DFT results

Task: estimate the r2SCAN with HSE06's shift result for In–Ga–O glass (24.8 at.% In, 15.2 at.% Ga and 60 at.% O) (remark: a learned potential made the glass).
Answer: refractive index n at λ = 633 nm 2.069

Task: estimate the r2SCAN with HSE06's shift result for amorphous Si76La24 oxide (remark: a learned potential made the glass).
Answer: refractive index n at λ = 633 nm 1.632

Task: estimate the r2SCAN with HSE06's shift result for amorphous Zn55Si30In15 oxide (remark: a learned potential made the glass).
Answer: refractive index n at λ = 633 nm 1.821

Task: estimate the r2SCAN with HSE06's shift result for amorphous H46C27Si17O10 at 2.289 g/cm³ (remark: a learned potential made the glass; this method failed a lab check: refractive index).
Answer: refractive index n at λ = 633 nm 1.989

Task: estimate the r2SCAN with HSE06's shift result for Zn–In–Si–O glass (37.3 at.% Zn, 5.1 at.% In, 4.2 at.% Si and 53.4 at.% O) (remark: a learned potential made the glass).
Answer: refractive index n at λ = 633 nm 2.002

Q: What does r2SCAN with HSE06's shift give for Zn–Ge–In–O glass (26.5 at.% Zn, 12.8 at.% Ge, 3.4 at.% In and 57.3 at.% O) (remark: a learned potential made the glass)?
A: The refractive index n at λ = 633 nm is 1.935.

Q: What does r2SCAN with HSE06's shift give for SiCN0.5 glass (density 2.965 g/cm³) (remark: a learned potential made the glass; this method failed a lab check: refractive index)?
A: The refractive index n at λ = 633 nm is 2.773.

Q: What does r2SCAN with HSE06's shift give for B–Zn–Si–O glass (17.6 at.% B, 16.7 at.% Zn, 7.5 at.% Si and 58.2 at.% O) (remark: a learned potential made the glass)?
A: The refractive index n at λ = 633 nm is 1.657.